crystal & space group & case & method & remark & result \\
\hline
Hf$_3$FeRh$_2$ & P4/mmm, tetragonal & - & MACE-MPA-0 (machine-learned potential) & - & compression modulus 158 GPa \\
Ti3VAl2N2 & P-6m2 & - & MACE-MPA-0 (machine-learned potential) & - & formation enthalpy -1.08 eV/atom \\
Sc$_3$Hf$_2$N$_4$ & R-3m, rhombohedral & - & r²SCAN+SOC & - & formation enthalpy -1.88 eV/atom \\
W2MoS2Se2Te2 & P3m1 & -1.5% biaxial strain in the (0001) plane & rev-vdW-DF2 & - & median ħω of optical transitions 3.410 eV; strain energy 6.974 meV atom⁻¹; mean in-plane stress (negative in compression) -3.405 GPa \\
Zn3Cd5S8 & Pm & - & revPBE0 & - & theoretical energy band gap 3.19 eV \\
Be$_2$Ag$_4$SiGeTe$_8$ & Amm2, orthorhombic & - & LAK & - & density of states within about 0.4 eV of the Fermi energy 0.148 states/eV per atom \\
Fe$_2$Pd$_{12}$ZnHg & I4/mmm, tetragonal & without spin polarization & r²SCAN & doubtful: it includes the strain energy of another functional's geometry & energy relative to the ferromagnetically initialized state 2268 meV per Fe atom \\
MoMnCu$_6$ & P-6m2, hexagonal & - & PBEsol & not the ground state & formation enthalpy 0.26 eV/atom \\
CaRhSe3 & Cmcm & - & r²SCAN & - & calculated density 6.009 g/cc; mean NN distance 2.606 Å; a-axis lattice constant 3.777 Å; b lattice parameter 11.67 Å; c-axis length 9.528 Å; average nearest-neighbor distance at the 2-coordinate Se site 2.511 Å \\
MgLaIrGe$_2$ & C2, monoclinic & - & MACE-MPA-0 (machine-learned potential) & - & compression modulus 83 GPa \\
MnCo$_2$Pb & Fm-3m, cubic & - & OFR2 & - & density of states within about 0.2 eV of the Fermi energy 0.405 states/eV per atom; average Fermi velocity 5.087 10⁵ m/s; degree of spin polarisation around E$_F$ 46.04 %; maximum local spin moment 3.340 μB \\
Ti$_5$Ta & Amm2, orthorhombic & - & HSE06 & doubtful: it includes the strain energy of another functional's geometry & formation enthalpy 0.07 eV/atom \\